Computed values

Cu (Fm-3m), free-standing 0.72 nm thick (100) film, 4 atomic layers, with 7.8 O atoms/nm² adsorbed in an ordered layer on the top face, 300 K, current along [011] | PBEsol on rescaled r2SCAN geometries (remark: not checked against measurements) | ballistic conductance per unit width G/W: 7.57 G₀/nm | Sharvin conductance per unit cross section GSh/A: 0.823 ×10¹⁵ S/m² | ratio of ballistic conductance per cross-sectional area to that of the bulk: 0.696 | bulk-normalized conductivity (CRTA, same τ as bulk): 0.546 | ballistic conductance relative to the clean film along the same crystal direction: 0.667
the gas-phase reaction Ge(hfac)2 + H2O → Ge(OH)(hfac) + Hhfac, hfac: hexafluoroacetylacetonato | transition-state theory on ωB97M(2)//PBE0-D3(BJ) (remark: not checked against measurements; the saddle lies below the separated products; the reactants first form a complex; the barrier from the reactants' complex may be much higher) | log10(k′/s⁻¹), with k′ the pseudo-first-order rate constant at 100 Pa co-reactant and 200 °C: 1.5 | log10(k′/s⁻¹), with k′ the pseudo-first-order rate constant at 100 Pa co-reactant and 300 °C: 1.6 | log10(k′/s⁻¹), with k′ the pseudo-first-order rate constant at 100 Pa co-reactant and 400 °C: 1.6
the aqueous equilibrium [VO(OH)3] + C3H4O4 ⇌ [VO(C3H2O4)(OH)(H2O)2], ligand, in any protonation state: malonate | PBE0-D3(BJ)/SMD//B3LYP-D4 with 12 explicit outer waters (remark: not checked against measurements, and ωB97M-V/SMD's mean absolute error on binding constants is 1.8 log units) | log_10 K (25 °C): -1.0
HfO₂:Lu (Pca2₁, 6.25% cation-site substitution, 1.56% of O sites vacant for charge balance), zero stress, single Hf₃₀Lu₂O₆₃ SQS, homogeneous polarization switching via Pbcm, O ions crossing the cation planes | HSE06 on r2SCAN+rVV10 geometries (remark: not checked against measurements) | ΔEsw (switching barrier): 197.8 meV per formula unit
gallium zinc oxide (amorphous, 1 Ga per 5 Zn), Zn atom (neighbours O at 1.82, 1.87 and 2.02 Å; nearest metal Ga at 2.86 Å; 2.08 Å from the defect) at an O vacancy holding one H (charge 0; as H on metal; the missing O was bonded to 1 Ga and 3 Zn; nearest metals Ga at 1.7 Å, Zn at 2.1 Å, Zn at 2.1 Å, Zn at 2.5 Å and Ga at 3.2 Å) | r2SCAN (remark: not checked against measurements; a learned potential made the glass; the isotropic part lacks core polarization; this form is never the stable one in HSE06) | isotropic value of the ⁶⁷Zn hyperfine A tensor: -9.1 MHz | smallest-magnitude principal component of the zinc-67 hyperfine interaction: -3.2 MHz | ⁶⁷Zn HFC tensor principal value of intermediate magnitude: -10.0 MHz | largest-magnitude principal value of the ⁶⁷Zn hyperfine tensor: -14.0 MHz
monoclinic hafnium oxide (P2₁/c), Si at the Hf position, most stable geometry for each charge state | HSE06 (remark: the supercell may bias an open shell's anisotropy; it may have changed its form; not checked against measurements) | defect level E(0/-1) − Ev, (001) biaxial strain of -2%: 5.287 eV
S-substitutional Se in freestanding ML 1T-PtS₂ | rev-vdW-DF2 (remark: a lower bound, as the guest's own compounds aren't counted; not checked against measurements) | E_f(q = 0), Pt-rich, μ_Se = μ(solid Se): -0.40 eV | E_f(q = 0), S-rich, μ_Se = μ(solid Se): 0.10 eV
aqueous-phase breaking of the Si-Cl bond of SiH₃-Cl by the F⁻ ion, extra explicit waters: 3, etchant: 1 M, mechanism: associative | ωB97M-V/SMD//B3LYP-D4 (remark: this method missed its lab check; no saddle was found, so a constrained structure stands in for it) | electronic energy of TS1 (Si–F bond formation) relative to the isolated reactants: -17.9 kJ mol⁻¹ | electronic energy change from the isolated reactants to transition state 2 (Si-Cl bond dissociation): -67.9 kJ mol⁻¹